DFT results

According to r2SCAN, a (100) slab of tetragonal NpP₄S₁₂ (I4₁/a, #88) (PS-terminated, with S beneath, from the bulk band edges) has an electron affinity (EA) of 5.39 eV.

At the r2SCAN+rVV10 level, a disordered solid solution of In₂Se₂.₇₇₈O₀.₂₂₂ (P6₁, #169) shows a formation energy per atom of -0.72 eV/atom.

At the HSE06 level, the (001) surface of Cd4TeSeS2 (I-42m) (ending in half a plane of Cd over TeSe, from the bulk band edges) shows an electron affinity (EA) of 4.17 eV.

At the r2SCAN level, a neutral Ca vacancy in calcium-ferrite-type CaGa2O4 (Pnma) (Ca-rich) shows a formation energy E_f of 8.33 eV.

At the r2SCAN level, a (001) slab of α-Mo₃Bi₂O₁₂ (O-terminated, with Bi (out of BiO), O (out of BiO), O, MoO₂ and O beneath) shows an energy separation of unfilled surface states below the conduction-band bottom of 0.13 eV and a mean tensile surface stress (τ11 + τ22)/2 of 0.4 N/m.

According to r2SCAN, the gallium-vacancy pair (Ga_Cd–Va_Cd) in zincblende CdTe has a complex binding energy for Ga_Cd⁺ + Va_Cd⁰ ⇌ (Ga_Cd-Va_Cd)⁺ (energy released on pairing) of 0.20 eV and a complex binding energy for Ga_Cd⁺ + Va_Cd²⁻ ⇌ (Ga_Cd-Va_Cd)⁻ (energy released on pairing) of 0.63 eV.

According to r2SCAN, a (311) slab of cubic CuMnSb (F4̄3m, #216) (Mn-terminated, with Sb beneath and, on the other side, Cu-terminated, with Sb beneath) has an average surface energy of the two slab faces of 0.95 J m⁻² and an azimuthally averaged mean surface stress (tensile > 0) of 0.2 N/m.

According to r2SCAN, a (010) slab of brannerite-type V₂CuO₆ (C2/m, #12) (V2CuO6-terminated, with V2CuO6 beneath) has a local magnetic moment of the topmost Cu atoms of 0.64 μB.